Nb2Co (space group I4/mcm)
functional: HSE06
volume: 15.2 Å³/atom

RbYRuH6 (space group F-43m)
functional: MACE-MPA-0 (machine-learned potential)
volume: 11.6 Å³/atom

SrLi2GeS2Se2 (space group C2)
functional: rev-vdW-DF2
volume: 22.7 Å³/atom

Ti2Rh (space group I4/mmm), -3% strain applied along the [001] axis
functional: rev-vdW-DF2
volume: 15.0 Å³/atom